We ran MS-B86bl on Ta₂HfSi₆ (space group C222, orthorhombic) and found that its heat of formation is -0.5 eV per atom.

When Sc₂Rh₃Ge (space group R3̄m, rhombohedral) is calculated with HSE (remark: doubtful: it includes the strain energy of another functional's geometry), the heat of formation is -1.1 eV per atom.

When Cs2KNa3F6 (space group C2) is calculated with r²SCAN, the heat of formation is -2.9 eV per atom.

We ran BEEF-vdW on NbAgCoNi₃ (space group R3m, rhombohedral) and found that its heat of formation is -0.1 eV per atom.

We ran r²SCAN on TiRhNiCu (space group Pmmm, orthorhombic) and found that its heat of formation is -0.5 eV per atom.

We ran r²SCAN on Ba₂RuRhGe₂ (space group P4̄m2, tetragonal) (remark: doubtful: it relaxed to a cell whose proportions differ from the given one's by over 8%) and found that its heat of formation is -0.6 eV per atom.

When Cd3Au3Ag2 (space group C2/m) is calculated with PBEsol+D3(BJ) (remark: doubtful: it includes the strain energy of another functional's geometry), the heat of formation is -0.1 eV per atom.

When Ca₃Tl₃Se₂SCl₃ (space group Cm, monoclinic) is calculated with rev-vdW-DF2 (remark: doubtful: it includes the strain energy of another functional's geometry), the heat of formation is -1.7 eV per atom.

We ran r²SCAN on YTl2BiSe4 (space group P2/m) and found that its heat of formation is -1.1 eV per atom.

When WTiSi₄ (space group P4/nmm, tetragonal) is calculated with HSE, the heat of formation is -0.4 eV per atom.

When YNiCuSi₂ (space group I4̄m2, tetragonal) is calculated with GGA-PBEsol, the heat of formation is -0.8 eV per atom.

We ran optB88-vdW on SnGeSeTe (space group Pmc21) and found that its heat of formation is -0.3 eV per atom.

We ran GGA-PBEsol on WNbSiN (space group Pmm2, orthorhombic) and found that its heat of formation is -0.4 eV per atom.

We ran optB86b-vdW on CmNi2 (space group Fd-3m) (remark: not the ground state; doubtful: it includes the strain energy of another functional's geometry) and found that its heat of formation is -0.5 eV per atom.

We ran PET-MAD-S 1.6 (machine-learned potential) on CaAuAs (space group P6̄m2, hexagonal) and found that its heat of formation is -0.9 eV per atom.

We ran MACE-MPA-0 (machine-learned potential) on YLuNb₂O₈ (space group C2, monoclinic) and found that its heat of formation is -3.3 eV per atom.

When Ba2Ag (space group I4/mmm) is calculated with rev-vdW-DF2, the heat of formation is -0.2 eV per atom.

We ran mBEEF on KMg2Cd2As3 (space group R-3m) and found that its heat of formation is -0.6 eV per atom.

When LuYO₄ (space group Cm, monoclinic) is calculated with HSE (remark: doubtful: it includes the strain energy of another functional's geometry), the heat of formation is -3.1 eV per atom.

When GaB₂N₂P (space group P3m1, trigonal) is calculated with LAK (remark: doubtful: it includes the strain energy of another functional's geometry), the heat of formation is -0.2 eV per atom.

When Li₂LaInO₄ (space group I4̄2m, tetragonal) is calculated with r²SCAN+D3(BJ)-ATM, the heat of formation is -2.5 eV per atom.

When ordered Cs₀.₅Rb₀.₅F (space group P4/mmm, tetragonal) is calculated with PET-MAD-S 1.6+D3(BJ) (machine-learned potential), the heat of formation is -2.9 eV per atom.

When Ba₂HFBr₂ (space group P4̄m2, tetragonal) is calculated with vdW-DF2, the heat of formation is -2.6 eV per atom.

We ran r²SCAN on ordered Cd₀.₆Hg₀.₄S (space group I4̄m2, tetragonal) and found that its heat of formation is -0.6 eV per atom.

When In₂Pd₃Zn (space group P4/mmm, tetragonal) is calculated with r²SCAN+rVV10, the heat of formation is -0.6 eV per atom.

We ran optB86b-vdW on ordered Ta₀.₂₅Nb₀.₇₅VAl (space group Pmm2, orthorhombic) (remark: doubtful: it includes the strain energy of another functional's geometry) and found that its heat of formation is -0.2 eV per atom.

We ran rSCAN on Zr3N (space group R-3c) and found that its heat of formation is -1.1 eV per atom.

When WVSi₂ (space group P4mm, tetragonal) is calculated with PET-OMAD-S (machine-learned potential), the heat of formation is -0.4 eV per atom.

We ran GGA-PBEsol on CaAs₂ (space group P2₁/m, monoclinic) and found that its heat of formation is -0.8 eV per atom.

We ran SCAN+rVV10 on Mg2In2O5 (space group R3m) (remark: doubtful: it includes the strain energy of another functional's geometry) and found that its heat of formation is -2.3 eV per atom.

We ran PET-OMat-S (machine-learned potential) on TiIrZnAl (space group F4̄3m, cubic) and found that its heat of formation is -0.7 eV per atom.

When HgGa₄P₄Te (space group R3m, rhombohedral) is calculated with HSE, the heat of formation is -0.4 eV per atom.